DFT results

IGZO in No. 10, iron on the gallium site, Ga and Zn ordered in rows, charge +1, spin 2, about Cs symmetry, nucleus: In with 6 O at 2.13 to 2.33 Å, 3.66 Å from the atom with the most spin, mean of 2 alike by PBEsol on HSE06 geometries → net spin on the atom (in its Voronoi cell) 0.004 electrons
diamond cubic Si in Fd-3m, In on Si's site next to Sn on Si's site, charge 0, spin 1/2, about C3v symmetry, nucleus: Si with 3 Si at 2.34 to 2.35 Å and 1 Sn at 2.52 Å, 2.52 Å from the atom with the most spin, mean of 3 alike by HSE06 → net spin on the atom (in its Voronoi cell) 0.028 electrons, net p spin on the atom (in its PAW sphere) 0.009 electrons, net d spin on the atom (in its PAW sphere) 0.003 electrons